amorphous ternary oxide containing gallium and zinc in a mole ratio of 1 to 5, O atom (neighbours Zn at 1.89 Å (which has 4 O), Zn at 1.89 Å (4 O), Zn at 1.94 Å (4 O); 2.55 Å from the defect) at interstitial H (charge -1; as H on metal; nearest metals Zn at 1.6 Å, Zn at 1.7 Å, Zn at 2.4 Å, Zn at 2.4 Å and Zn at 3.0 Å) by LAK on r²SCAN geometries (remark: such values missed their lab check; a learned potential made the glass; usually not the lowest form at this charge) → oxygen-17 quadrupolar coupling C_Q 4.28 MHz, asymmetry η_Q of the quadrupole coupling tensor 0.70
the reaction Al(CH3)3* → Al(CH3)2* + CH3* on Al/Rh-terminated RhAl(110) precovered with 15.8 Rh per nm², 1.01 nm² cell by rev-vdW-DF2 (remark: this method missed its lab check on clean surfaces' barriers; an adsorbed state may be short-lived; only an estimate, as no saddle converged; further bonds break past the saddle) → reverse E_a relative to isolated adsorbed products 0.22 eV
substitutional CH₂ on the N site in a freestanding h-BN monolayer by dielectric-dependent range-separated hybrid r²SCAN (remark: the same atoms are lower as another defect; such values missed their lab check) → (+/0) donor level above the valence band 3.78 eV, CTL (+1/0) w.r.t. vacuum -4.06 eV, (0/-) acceptor level above the valence band 3.89 eV, CTL (0/-1) w.r.t. vacuum -3.95 eV
β-Si₃N₄ (P6₃/m), (C_Si–Hf_Si) defect complex, charge -3, spin 1/2, about C1 symmetry, nucleus: Si with 4 N at 1.70 to 1.74 Å, 2.6 Å from the atom with the most spin by HSE06 (remark: the isotropic part lacks core polarization) → isotropic part of the ²⁹Si hyperfine tensor -92.4 MHz, b(²⁹Si) (A∥ = a + 2b) -3.87 MHz
Cl elimination from adsorbed SiHCl₃ to adsorbed SiHCl₂ on Si-terminated IrSi(011) (lattice axes b < a < c) carrying 5.1 F/nm², 1.57 nm² cell by r²SCAN+rVV10//rev-vdW-DF2 (remark: the same calculation in rev-vdW-DF2 missed its lab check on clean surfaces' barriers; the saddle has no imaginary mode on a rigid slab; the clean surface's value is doubtful; the saddle is mainly another motion than the bond's breaking; it binds differently on the clean surface) → ΔE_a,app (covered − clean), with gas-phase reference states 0.88 eV
the aqueous cleavage of the W-O bond of WO2(OH)-OWO2OH (a cluster model of WO3) by water, 6 further explicit waters, in pure water, hydrolysis by ωB97M-V/SMD//B3LYP-D4 (remark: this method missed its lab check; includes the metal's uptake of water; the metal may hold too few waters; forms with a further bridge, which can be much lower, were left out) → Gibbs free energy of association of the separated reactants into the reactant complex at 25 °C -75.3 kJ mol⁻¹, Gibbs energy of activation Δ‡G from separated reactants (tungsten–oxygen bond cleavage, T = 25 °C) -23.2 kJ mol⁻¹, product-complex free energy at 25 °C, referenced to the free reactants -38.8 kJ mol⁻¹
WSi₂ (I4/mmm), point defect Bi_Si, rich limits set by the pure elements or spontaneous vacancies, ignoring other compounds by r²SCAN (remark: not checked against measurements; may not be converged with the cell's size) → solution energy of Bi under W-rich conditions, relative to bulk Bi 4.24 eV, solution energy of Bi under Si-rich conditions, relative to bulk Bi 4.71 eV
amorphous ternary oxide containing indium and zinc in a mole ratio of 2 to 1, Zn atom (bonded to 4 O at 1.96 to 2.06 Å), defect-free, quenched sample 6 by LAK on r²SCAN geometries (remark: such values missed their lab check; a learned potential made the glass) → ⁶⁷Zn quadrupolar coupling constant C_Q -15.6 MHz